crystal, space group, case, functional, result, experiment
4H-SiC, #186, -, GGA-PBE, calculated E_g (direct) 3.333 eV, "SiC (3C, F-43m): smallest direct gap 6.0 eV (298 K)"
Bi2Sb2S3Te3, C2/m, "sheet, 2 layers", revTPSS, electron affinity (EA) 4.75 eV, -
hcp Al, P63/mmc, -, GGA-PBEsol, DOS within ~0.2 eV of E_F 0.410 states/eV per atom; avg. Fermi velocity v_F 15.05 10⁵ m/s, -
δ-WN, P-6m2, "(11-20) surface, 8.5 Å film", LDA+SOC, DOS within ~0.2 eV of E_F 0.525 states/eV per atom, -